Simulation summary

Q: What does r²SCAN+U give for the copper tungsten rhenium oxide Cu₂WReO₆ [R-3]?
A: The energy gain of the lowest magnetic state found (collinear or noncollinear) over the trial's own order is 0.0 meV per magnetic atom, the stabilisation energy of non-collinear magnetic order at fixed crystal structure is 0.0 meV per magnetic atom, the stabilisation energy of non-collinear magnetic order with respect to the lowest-energy collinear order is 0.0 meV per magnetic atom, the noncoplanar energy gain ΔE vs. the lowest collinear or coplanar spin arrangement is 0.0 meV per magnetic atom, the energy of the FM state above the lowest magnetic order (collinear or noncollinear) is 103 meV per magnetic atom and the magnetisation μ₀M with spins free to rotate is 0.00 T.

Task: estimate the r²SCAN result for Ti₃CrRu₈GaGe₃ [Pm-3m].
Answer: elastic shear modulus 132 GPa and Young modulus 335 GPa

Q: What does r²SCAN+U+rVV10 give for the nickel tungsten oxide NiW₂O₇ [P1]?
A: The maximum atomic magnetic moment μ_max is 1.68 μ_B, the μ0M is 0.00 T and the energetic preference for ferromagnetism over the lowest-lying alternative ordering is -7 meV per magnetic atom.

Task: estimate the r²SCAN result for Co₆RhPt intermetallic [P-6m2].
Answer: V/N 11.8 Å³ per atom